ordered Hf0.25Zr0.5Ti0.25O2 (space group #111), -1% biaxial strain in the (100) plane by RS-DDH -> calculated band gap E_g 5.4 eV
RbLiZnS2 (space group #15) by r²SCAN -> calculated band gap E_g 3.3 eV
TaTiSi (space group #69), on the lattice of HfTiSi by DFT-LDA -> calculated band gap E_g 0.0 eV
antimony sulfobromide (space group #12) by DD-r2SCANH -> calculated band gap E_g 2.5 eV [experiment: SbSBr (SbSI type, Pnma): band gap 2.22 eV]
Sr2AsBr (space group #166), +2.4% biaxial strain in the (0001) plane by HSE -> calculated band gap E_g 2.1 eV
Rb4AgH5 (space group #166), on the lattice of Rb4KH5 by HSE -> calculated band gap E_g 2.1 eV
Cu5Au (space group P2/m) by N12 -> calculated band gap E_g 0.0 eV
Ag2ScAlO4 (space group P-6m2), 2 + 2 superlattice by GGA-PBEsol -> calculated band gap E_g 1.6 eV
BaBiAsO6 (space group #149), on the lattice of SrBiAsO6 by HSE -> calculated band gap E_g 3.3 eV
Li2LaYSe4 (space group #10) by HSE -> calculated band gap E_g 2.4 eV
fluorite-type strontium chloride (space group #225) by DD-r2SCANH -> calculated band gap E_g 8.3 eV [experiment: band gap 7.5 eV]
CaMgTl2I6 (space group Pm) by DFT-LDA -> calculated band gap E_g 2.4 eV
CsRbK2Se2 (space group P4mm) by r2SCAN+D3(BJ) -> calculated band gap E_g 2.5 eV
two-layer pseudowollastonite (CaSiO3) (space group C2/c) by GW (G0W0@r2SCAN) -> calculated band gap E_g 7.4 eV
Au5Cu (space group #189) by HSEsol -> calculated band gap E_g 0.0 eV
Zr6PtZn (space group #200) by HSE -> calculated band gap E_g 0.0 eV